First-principles data

We ran ωB97X-D3(BJ) on gaseous YCl2(OtBu)⁻ (doublet, anion of: (tert-butoxo)dichloroyttrium) and found that its Hirshfeld atomic charge of Y is 0.20 e, its Hirshfeld charge on each Cl atom is -0.41 e, its sum of Hirshfeld atomic charges over the tert-butoxido ligand is -0.38 e, its Hirshfeld spin population on the Y atom is 0.93, its Hirshfeld spin density on each chlorine atom is 0.02 and its Hirshfeld spin population on the tert-butoxide ligand is 0.03.
We ran DD-PBE0 on HSE06 geometries on the Si–Zn complex (SiAs–ZnGa) in zinc-blende GaAs (space group F-43m, #216) (charge -1, spin 1/2, about C3v symmetry, nucleus: As with 4 Ga at 2.45 to 2.48 Å, 3.95 Å from the atom with the most spin, mean of 3 alike) and found that its integrated spin magnetization in the atom's Voronoi volume is 0.041 electrons.
We ran rev-vdW-DF2 on RhCl(CO)* → RhCl* + CO* on the (110) face of RhAl, Al/Rh-terminated, with 4.0 Cl nm⁻² preadsorbed (slab cell with a surface area of 1.01 nm²) (remark: this method missed its lab check on clean surfaces' barriers; the layer rearranges into a higher form than its reference, and a lower one may exist; the barrier may be too high, as the path starts above the reactants' lowest state) and found that its activation energy (E_a) relative to the adsorbed reactant state is 1.05 eV.
When a free-standing 3.08 nm thick (100) film of TaN (space group Fm-3m) (14 atomic layers, 300 K, current along [011]) is calculated with PBEsol + non-self-consistent spin-orbit coupling on rescaled r2SCAN geometries (remark: not checked against measurements; partly reconstructed from the ideal cut), the ballistic conductance normalised to width is 55.4 G₀/nm, the ballistic conductance per unit cross-sectional area is 1.40 ×10¹⁵ S/m², the area-normalized ballistic conductance relative to bulk is 0.890 and the CRTA conductivity divided by the bulk value at identical τ is 0.746.